Computed values

Within HSE06, Ga$_{2}$NaKO$_{4}$ in I$\bar{4}$ is found to have a computed band gap E$_{g}$ of 4.59 eV.
Within HSE06, Ca4ScGaAl2O10 in P21/c is found to have a computed band gap E$_{g}$ of 5.28 eV.
Within HSE06, La$_{2}$SiO$_{4}$Te in Pbcm is found to have a computed band gap E$_{g}$ of 3.12 eV.
NiCu$_{2}$O$_{4}$ in C2/m was studied in r2SCAN, where its computed band gap E$_{g}$ equals 0.00 eV.
Within r2SCAN+rVV10, TcTe$_{7}$S$_{4}$O$_{27}$F in P1 is found to have a computed band gap E$_{g}$ of 2.15 eV.
Within HSE06, GeSe$_{2}$ in P$\bar{3}$m1 is found to have a computed band gap E$_{g}$ of 0.34 eV. Measurements on GeSe2 (amorphous) find an optical gap of 2.2 eV (optical absorption).
In$_{2}$HgS$_{4}$ thiospinel was studied in DD-r2SCANH with spin-orbit coupling, where its computed band gap E$_{g}$ equals 1.73 eV. When it is measured, the band gap is 2.0 eV (spinel).
Within r2SCAN, Al$_{2}$Ir$_{3}$Co$_{3}$ in P4/mmm is found to have a computed band gap E$_{g}$ of 0.00 eV.
Within r2SCAN, Pb$_{2}$Be$_{2}$Zr$_{3}$Si$_{2}$ in P$\bar{3}$m1 is found to have a computed band gap E$_{g}$ of 0.00 eV.
Ca$_{2}$P$_{2}$Se$_{6}$ in P2$_{1}$/c was studied in HSE06, where its computed band gap E$_{g}$ equals 3.24 eV.
Within r2SCAN, Hf$_{2}$CAs$_{2}$ in P$\bar{3}$m1 is found to have a computed band gap E$_{g}$ of 0.00 eV.
Within an optimally tuned hybrid with spin-orbit coupling, TaCu$_{2}$AgTe$_{2}$Se$_{2}$ in Cmm2 is found to have a computed band gap E$_{g}$ of 2.04 eV.